DFT results

- SrCr3Si in #51: r2SCAN formation energy -0.17 eV/atom
- LiSi2N3 in Pbcn: HSE06 magnetic moment 0.00 μB/atom
- YNiIr in #74: r2SCAN volume 16.4 Å³/atom
- SrAg2O2 in #141, light: 405, lifetime: 1, gap: HSE06, bands: semilocal: HSE06, with r²SCAN's spin-orbit correction calculated band gap in the cell 2.66 eV
- In2MoO5 in #9: r²SCAN+U magnetic moment 0.00 μB/atom
- CuPtS2 in C2/m: r²SCAN+rVV10 volume 17.4 Å³/atom
- Li2MnGe in #139, (001) face: r2SCAN surface energy 0.72 J/m2
- NiIn2 in #225: r2SCAN density 8.18 g/cm³, energy above competing phases 11 meV/atom, cohesive energy 3.34 eV/atom, states at Fermi level 0.43 per eV per atom